First-principles data

At the r2SCAN level, Zn3SeTe2 in Cc shows a mean high-frequency relative permittivity of 7.447 and a direction-averaged n(0) of 2.729.